DFT results

PtZn (space group P213) was studied in a learned potential, which relaxed it where DFT didn't, where its MLIP-relaxed volume equals 14.36 Å³/atom, its ML-potential formation energy at its own relaxed geometry equals -0.506 eV per atom and its energy above hull (E_hull) from relaxation with only a machine learning interatomic potential equals 128 meV per atom.

La2Tl2Bi (space group P63/mmc) was studied in a learned potential, which relaxed it where DFT didn't, where its MLIP-relaxed volume equals 32.40 Å³/atom, its ML-potential formation energy at its own relaxed geometry equals -0.700 eV per atom and its energy above hull (E_hull) from relaxation with only a machine learning interatomic potential equals 114 meV per atom.